DFT results

Calculations on the transition state of the gas-phase ligand exchange NiCp(NO) + AlH3 → NiH(NO) + AlH2Cp (singlet path, step 1 of 2) with ωB97X-D3(BJ) (remark: spin-contaminated) yield an aluminum–carbon distance for the bond that the reaction forms of 2.58 Å and a Mayer bond order of the new Al–C bond made by the reaction of 0.27. With ωB97X-D3(BJ), we obtain for the entrance-channel complex of the gas-phase Al(CH3)Cl2 + HCl → AlCl3 + CH4 protolysis (spin multiplicity 1) an Al-C internuclear distance for the bond broken in going from reactants to products of 1.93 Å, an aluminum-carbon bond order from Mayer analysis for the bond that the reaction breaks of 1.12, a H-Cl internuclear distance for the bond broken in going from reactants to products of 1.29 Å, a hydrogen-chlorine bond order from Mayer analysis for the bond that the reaction breaks of 0.93, an aluminum–chlorine distance for the bond that the reaction forms of 2.58 Å and a Mayer bond order of the new Al–Cl bond made by the reaction of 0.35. Calculations on an intermediate of the gas-phase ligand exchange AlH(CH3)2 + Al(N(CH3)2)3 → AlH(N(CH3)2)(CH3) + Al(N(CH3)2)2(CH3) (spin multiplicity 1, containing both the breaking and the forming bonds) with ωB97X-D3(BJ) yield an aluminum–carbon distance for the bond that the reaction forms of 2.12 Å and a Mayer bond order of the new Al–C bond made by the reaction of 0.69. Calculations on the transition state of the gas-phase protolysis Al(CH3)2Cl + HBr → Al(CH3)BrCl + CH4 (singlet path) with ωB97X-D3(BJ) yield an Al-C distance (breaking bond) of 2.02 Å, an Al–C Mayer BO (bond being broken) of 0.86, a H-Br distance (breaking bond) of 1.56 Å, a H–Br Mayer BO (bond being broken) of 0.65, a distance between the Al and Br atoms of the bond being made of 2.61 Å and an Al–Br Mayer bond order (forming bond) of 0.46. With ωB97X-D3(BJ), we obtain for an intermediate of the gas-phase ligand exchange Ir(CH2CHCHCH2)Cp + AlCl3 → Ir(CH2CHCHCH2)Cl + AlCpCl2 (spin multiplicity 1, containing both the breaking and the forming bonds) an aluminum–carbon distance for the bond that the reaction forms of 2.05 Å and a Mayer bond order of the new Al–C bond made by the reaction of 0.90. Calculations on the gas-phase conversion of Al(CH3)(NH2)2 to Al(NH2)3 via protonolysis by NH3 with release of CH4 with ωB97X-D3(BJ) yield a d(Al-C) for the reacting bond of reactant 1 of 1.95 Å, a Mayer bond index for the Al-C bond that reacts in the first reactant of 1.10, an Al partial charge in the first reactant (Hirshfeld scheme) of 0.58 e, a reacting H-N bond distance in reactant 2 of 1.01 Å and a Mayer bond order (MBO) of the reactive H–N bond in the second reactant of 1.00. With ωB97X-V, we obtain for an intermediate species in the vapor-phase ligand exchange of Co(CH2CHCH2)(CO)3 with AlH(CH3)2 producing CoH(CO)3 and Al(CH2CHCH2)(CH3)2 (singlet state, off-pathway, with both old and new bonds present) an aluminum–carbon distance for the bond that the reaction forms of 2.32 Å and a Mayer bond order of the new Al–C bond made by the reaction of 0.72.